formula  case  method  remark  result
SiI3N(C(CH3)(NCH3))(CH3)* on NiSi(010), Ni/Si termination, axis setting b < a < c  -  rev-vdW-DF2  a lower, chelated state may have been missed  ΔZPE_ads -0.01 eV; total net Bader charge summed over the adsorbate atoms -1.20 e; work function shift on adsorption at 1 adsorbate per 1.73 nm² -0.58 eV; largest harmonic frequency of the adsorbed species 3025 cm-1
AlClI2 on Al-terminated NiAl(100)  -  rev-vdW-DF2  some starts fell apart, so it may be short-lived  ΔZPE_ads 0.01 eV; total net Bader charge summed over the adsorbate atoms -1.26 e; work function shift on adsorption at 1 adsorbate per 1.0 nm² 0.53 eV; largest harmonic frequency of the adsorbed species 507 cm-1
Al(CH3CH(CH2)CH3)2(Me-amd) adsorbed on Al/Cu-terminated θ-CuAl2(101)  Me-amd: N,N'-dimethylacetamidinate  rev-vdW-DF2  -  ΔZPE_ads 0.03 eV; total net Bader charge summed over the adsorbate atoms -0.30 e; work function shift on adsorption at 1 adsorbate per 1.88 nm² -0.53 eV; largest harmonic frequency of the adsorbed species 3075 cm-1
SiH2F2 adsorbed on Si-terminated Mo5Si3(110)  -  rev-vdW-DF2  -  ΔZPE_ads -0.01 eV; total net Bader charge summed over the adsorbate atoms -0.43 e; work function shift on adsorption at 1 adsorbate per 1.01 nm² 0.29 eV; largest harmonic frequency of the adsorbed species 1650 cm-1
PH3 adsorbed on Al/Cu-terminated η2-CuAl (001) (b < c < a axis convention)  -  rev-vdW-DF2  -  ΔZPE_ads 0.06 eV; total net Bader charge summed over the adsorbate atoms -0.12 e; work function shift on adsorption at 1 adsorbate per 1.23 nm² -0.50 eV; largest harmonic frequency of the adsorbed species 2340 cm-1
MoH2Cp2 adsorbed on Mo/Si-terminated tetragonal MoSi2(110)  -  rev-vdW-DF2  -  ΔZPE_ads -0.1 eV; total net Bader charge summed over the adsorbate atoms -0.57 e; work function shift on adsorption at 1 adsorbate per 1.61 nm² -0.47 eV; largest harmonic frequency of the adsorbed species 3152 cm-1
AlH2(CH3) adsorbed on the ZrAl3(110) surface, D0₂₃ structure, Al-terminated  -  rev-vdW-DF2  -  ΔZPE_ads 0.07 eV; total net Bader charge summed over the adsorbate atoms -1.05 e; work function shift on adsorption at 1 adsorbate per 1.47 nm² 0.05 eV; largest harmonic frequency of the adsorbed species 3014 cm-1
CH3CH2CH2CH3 adsorbed on the Al/Ru termination of RuAl(110)  -  rev-vdW-DF2  -  ΔZPE_ads -0.05 eV; total net Bader charge summed over the adsorbate atoms 0.01 e; work function shift on adsorption at 1 adsorbate per 1.01 nm² -0.60 eV; largest harmonic frequency of the adsorbed species 3024 cm-1